First-principles data

We ran r2SCAN+rVV10 on rev-vdW-DF2 geometries on an ordered monolayer of the alkene C12H7F17 (Si-H* + R-CH=CH2 → Si-CH2CH2R*, R = 1H,1H,2H,2H-perfluorodecyl) on H-terminated Si(111) (one H per surface Si atom) (3.13 molecules per nm², 2 per cell) (remark: this kind of calculation missed its lab check; such changes were mostly too negative) and found that its change in work function on coating (the step in the vacuum level, with no band bending) is 0.69 eV.
We ran B2GP-PLYP-D3(BJ)//ωB97X-D3(BJ) on the gas-phase dissociation RuO(OH)2 → RuO(OH) + OH (remark: not checked against measurements; a ground state's spin is unsure) and found that its bond dissociation energy at 0 K is 3.37 eV.
When monoclinic (P21/c) HfO2 with Y on 12.5% of the cation sites and F on 6.25% of the anion sites (stress-free, one quasi-random Hf28Y4O60F4 cell) is calculated with r2SCAN+rVV10, the mean Born effective charge of Y is 3.91 e, the mean Born effective charge of Hf is 5.07 e, the mean Born effective charge of O is -2.52 e and the mean Born effective charge of F is -1.51 e.
When the gas-phase dissociative electron attachment e⁻ + MoCl3Br2 → MoCl3Br⁻ + Br is calculated with r2SCAN-D4//ωB97X-D3(BJ) (remark: not checked against measurements), the thermochemical threshold energy at 0 K is -1.07 eV.
We ran r2SCAN+rVV10 on InMe3 adsorbed on W(110), with half a layer of O in threefold hollows (2×1) (coverage 0.88 per nm², intact) (remark: not checked against measurements; at best metastable, as a reacted form is lower in r2SCAN+rVV10) and found that its adsorption energy (negative if bound) is -0.92 eV.
We ran ωB97M-V without VV10//ωB97X-D3(BJ) on gaseous ScCl2(SMe) (name: dichloro(methanethiolato)scandium) and found that its dipole moment is 1.92 D.
We ran LAK on r2SCAN geometries on an O atom (bonded to 4 Zn; 2.35 Å from the defect) at an O vacancy (charge +2; the missing O was bonded to 4 Zn; nearest metals Zn at 2.0 Å, Zn at 2.4 Å, Zn at 2.4 Å, Zn at 2.5 Å and Zn at 3.2 Å) in indium zinc oxide (amorphous, 1 In per 5 Zn) (remark: such values missed their lab check; a learned potential made the glass; includes a lasting rearrangement of the glass; the sign means little, as η is near 1) and found that its quadrupole coupling C_Q of ¹⁷O is -2.72 MHz.
When the initial uptake of tetrakis(ethylmethylamido)hafnium with no inhibitor on bare Cu(111) versus amorphous Al2O3 with 7.2 OH per nm² (precursor at 10 Pa) is calculated with transition-state theory on rev-vdW-DF2//r2SCAN+rVV10 (no better than guessing on published processes) (remark: this method missed its lab check on sticking probabilities; first steps on ideal surfaces, not a film's selectivity; one patch of a glass that a learned potential made; the slab has a lower form; this approach missed its lab check on selectivity; uptake on Al2O3 may be too high; uptake on Cu(111) may be too high), the log10 of the uptake rate on Cu(111) over that on Al2O3 (150 °C) is 0.0, the log10 of the uptake rate on Cu(111) over that on Al2O3 (250 °C) is -0.4 and the log10 of the uptake rate on Cu(111) over that on Al2O3 (350 °C) is -1.5.
We ran r2SCAN on wurtzite AlN with 16.7% Be and 16.7% Zr on the cation sublattice (stress-free, one quasi-random Al32Be8Zr8N48 cell) (remark: the same calculation in r2SCAN+rVV10 missed its lab check) and found that its electromechanical coupling kt² is 13.0 %.
We ran r2SCAN with semicore states on an O atom (bonded to 1 In, 2 Ga and 1 Zn at 1.87 to 2.33 Å) in amorphous InGaZnO4 of low density (4.75 g/cm³) (defect-free, quenched sample 1) (remark: such values missed their lab check; a learned potential made the glass) and found that its quadrupole coupling C_Q of ¹⁷O is -3.10 MHz.
When the gas-phase ligand exchange Ir(acac)(CO)2 + SiH3N(CH3)2 → Ir(N(CH3)2)(CO)2 + SiH3OC(CH3)(CHC(CH3)(O)) (acac: acetylacetonate) is calculated with transition-state theory with Eckart tunneling on r2SCAN-D4//ωB97X-D3(BJ) (remark: not checked against measurements; a far lower saddle may exist), the log10 of the rate constant in cm³ molecule⁻¹ s⁻¹ (100 °C, high-pressure limit) is -26.8, the log10 of the rate constant in cm³ molecule⁻¹ s⁻¹ (200 °C, high-pressure limit) is -24.4, the log10 of the rate constant in cm³ molecule⁻¹ s⁻¹ (300 °C, high-pressure limit) is -22.9 and the log10 of the rate constant in cm³ molecule⁻¹ s⁻¹ (400 °C, high-pressure limit) is -21.9.
When gaseous LaCl2(NCO) (name: dichloro(isocyanato)lanthanum) is calculated with ωB97M-V//ωB97X-D3(BJ), the La 5d share of the extra electron's orbital in the relaxed anion is 46 %, the La 6s share of the extra electron's orbital in the relaxed anion is 43 %, the share of the extra electron's orbital in the relaxed anion that lies outside the free atoms' occupied shells is 11 % and the root-mean-square radius of the extra electron's orbital in the relaxed anion is 2.3 Å.
When an N atom (in C6H4N3; bonded to N and C; accepting an H bond from O) of reacted benzotriazole (split into C6H4N3 (on Zr) and H (on O)) on (1̄11)-oriented monoclinic ZrO₂ after surface hydroxylation (4.5 × 10¹⁴ OH/cm² in bridging sites) (coverage 0.75 per nm²) is calculated with PBEsol ΔSCF on r2SCAN+rVV10 geometries (remark: its lab check passed, but had no case like this; other products may be lower), the core-level N 1s binding energy (from the vacuum level of the adsorbate-free surface, calibrated to one measured line) is 404.16 eV.
We ran r2SCAN with a full core hole on an O atom (of a hydroxyl; neighbours Zn at 2.09 Å (which has 4 O), In at 2.32 Å (6 O), In at 2.39 Å (5 O); H at 0.968 Å; 0.97 Å from the defect) at interstitial H (charge +1; as a hydroxyl; nearest metals Zn at 2.6 Å, In at 2.7 Å, In at 2.7 Å, In at 2.9 Å and Zn at 2.9 Å) in amorphous phase of In-Ga-Zn-O with 5:1:6 cation stoichiometry (remark: such values missed their lab check; a learned potential made the glass) and found that its shift of the onset of the O K-edge absorption (relative to the same atom without the defect) is 1.76 eV and its shift of the centroid of the O K-edge absorption (relative to the same atom without the defect) is 0.75 eV.
We ran r2SCAN on CoSi₂ in No. 225 (fluorite-type structure, in compression along [110], other stresses relaxed) (remark: past the first instability in r2SCAN) and found that its transverse strain (along [001], at 6% compressive strain) is 4.1 %, its transverse strain (along [001], at 8% compressive strain) is 5.5 %, its transverse strain (along [001], at 10% compressive strain) is 6.9 %, its transverse strain (along [001], at 12% compressive strain) is 8.0 %, its transverse strain (along [001], at 12.5% compressive strain) is 8.3 % and its transverse strain (along [001], at 13% compressive strain) is 8.6 %.
We ran r2SCAN+rVV10 on a single Cu adatom on a coherently strained Ta bilayer on a substrate of Mo(110) (remark: the added element's arrangement is assumed) and found that its distance to the nearest Ta atom (at its lowest site) is 2.56 Å, its height above the clean surface's outermost atom (at its lowest site) is 1.96 Å, its Bader charge (at its lowest site) is -0.39 e and its magnitude of its Hirshfeld spin moment (at its lowest site) is 0.00 μB.